With WC, we obtain for ZrGe2N4 (I-42d) (remark: doubtful: it includes the strain energy of another functional's geometry) an energy of mixing from Zr3N4 and Ge3N4 in the I-43d structure of 91.09 meV/atom.